Task: estimate the PBE0-D3(BJ)//ωB97X-D3(BJ) result for cleavage of the InBr2–F bond in gas-phase InFBr2 (remark: not checked against measurements).
Answer: bond cleavage energy at 0 K 4.28 eV

Task: estimate the DLPNO-CCSD(T)/CBS//B3LYP-D4 plus ωB97M-V/SMD solvation result for the aqueous cleavage of the Si-H bond of SiF3-H by water (3 further explicit waters, in pure water, associative path) (remark: this method missed its lab check).
Answer: Gibbs free energy of the reactant complex relative to the separated reactants at 25 °C 25.8 kJ mol⁻¹, G_rel of the 1st intermediate (adduct, T = 25 °C, referenced to separated reactants) 15.9 kJ mol⁻¹, relative Gibbs energy of the adduct INT2 (25 °C, separated reactants as zero) 22.3 kJ mol⁻¹, Gibbs energy of the third transition state relative to the separated reactants (Si-H breaks and 2 H transfers, 25 °C) 74.6 kJ/mol and Gibbs energy ΔG of the post-reactive complex relative to the reactants at infinite separation (25 °C) -57.3 kJ mol⁻¹